Simulation summary

With r2SCAN, we obtain for ordered Hf₀.₂₅Zr₀.₇₅Se₂ (Amm2, #38) a harmonic average of the effective mass of holes over crystal directions of 0.314 mₑ. Calculations on LaScAl2O6 (Imm2) (+1.5% biaxial strain in the (010) plane) with r2SCAN yield a calculated minimum direct band gap of 4.173 eV.